First-principles data

- cubic PdSi2 in Fm-3m, no. 225: GGA-PBEsol N(E) within ~0.4 eV of EF 0.300 states/eV per atom
- 1T-PdSe2: r²SCAN N(E) within ~0.4 eV of EF 0.360 states/eV per atom, highest Gamma-point phonon wavenumber of the calculated cell 231.1 cm-1
- hexagonal close-packed Ru: GGA-PBEsol N(E) within ~0.4 eV of EF 0.805 states/eV per atom, modulus of rigidity (Hill average) 213.4 GPa, Young's modulus (Voigt–Reuss–Hill average) 532.4 GPa, second-order elastic constant C11 627.6 GPa, second-order elastic constant C12 206.6 GPa, second-order elastic constant C13 198.6 GPa [experimental value: shear modulus 172.6 GPa, Young's modulus 411.88 GPa, C11 562.6 GPa (hcp, single crystal, 298 K, adiabatic), C12 187.4 GPa (hexagonal, single crystal, 293 K, ultrasonic), C13 167.4 GPa (hexagonal, single crystal, 293 K, ultrasonic)]
- orthorhombic VW2MoSi8 in Pmmm, no. 47: r²SCAN N(E) within ~0.4 eV of EF 0.242 states/eV per atom
- rhombohedral Co2NiCu3Sn6 in R-3, no. 148, at 4 GPa: LDA N(E) within ~0.4 eV of EF 0.559 states/eV per atom
- monoclinic SrCaAu2Sb2 in Cm, no. 8: HSE N(E) within ~0.4 eV of EF 0.184 states/eV per atom
- PdPtNi2Te8 in C2/m: HSE06+D3(BJ) N(E) within ~0.4 eV of EF 0.387 states/eV per atom, highest Gamma-point phonon wavenumber of the calculated cell 236.8 cm-1, energy relative to the composition-weighted average of PtNiTe4 and PdNiTe4 in their P2/m forms 0.901 meV atom⁻¹
- hexagonal Si5C in P-6m2, no. 187: HISS N(E) within ~0.4 eV of EF 0.028 states/eV per atom